DFT results

| compound | space group | functional | result |
|---|---|---|---|
| CuPdSb<sub>2</sub>Sr | P4/nmm | r²SCAN | quadrupole coupling size (Pd) 23.2 MHz; highest NQR line (Pd) 6.95 MHz; field gradient Vzz (Cu) -0.88 ×10²¹ V/m²; field gradient's asymmetry (Cu) 0.00; quadrupole coupling size (Cu) 4.66 MHz; highest NQR line (Cu) 2.33 MHz |
| ordered Rb<sub>0.5</sub>Na<sub>0.5</sub>CdSb | P-3m1 | r2SCAN+rVV10 | quadrupole coupling size (Na) 0.308 MHz; highest NQR line (Na) 0.154 MHz; field gradient Vzz (Cd) 12.3 ×10²¹ V/m²; field gradient's asymmetry (Cd) 0.00; field gradient Vzz (Sb) -13.9 ×10²¹ V/m²; field gradient's asymmetry (Sb) 0.00 |
| C<sub>17</sub>H<sub>12</sub>BrClN<sub>2</sub>O | P-1 | r2SCAN+rVV10 | quadrupole coupling size (Br) 546 MHz; highest NQR line (Br) 273 MHz; field gradient Vzz (Cl) 34.8 ×10²¹ V/m²; field gradient's asymmetry (Cl) 0.11; quadrupole coupling size (Cl) 68.7 MHz; highest NQR line (Cl) 34.4 MHz |
| La2NiO4 | P42/ncm | r2SCAN+U | quadrupole coupling size (Ni) 39.5 MHz; highest NQR line (Ni) 19.8 MHz |
| H<sub>9</sub>Mn<sub>2</sub>Rb<sub>3</sub> | R-3c | r²SCAN | quadrupole coupling size (Mn) 1.78 MHz; highest NQR line (Mn) 0.535 MHz |
| Ba<sub>3</sub>Bi<sub>2</sub>LaO<sub>9</sub> | P-3m1 | r²SCAN | quadrupole coupling size (Bi) 48.0 MHz; highest NQR line (Bi) 8.00 MHz |
| CrMn<sub>2</sub>NSn | P4/mmm | r²SCAN | quadrupole coupling size (Mn) 49.1 MHz; highest NQR line (Mn) 14.4 MHz; field gradient Vzz (Sn) -0.81 ×10²¹ V/m²; field gradient's asymmetry (Sn) 0.00; field gradient Vzz (N) -1.05 ×10²¹ V/m²; field gradient's asymmetry (N) 0.00 |
| NaSrBO<sub>3</sub> (sodium strontium orthoborate) | P2<sub>1</sub>/c | r²SCAN | quadrupole coupling size (Sr) 29.0 MHz; highest NQR line (Sr) 4.66 MHz; field gradient Vzz (B) 2.65 ×10²¹ V/m²; field gradient's asymmetry (B) 0.02; quadrupole coupling size (B) 2.60 MHz; highest NQR line (B) 1.30 MHz |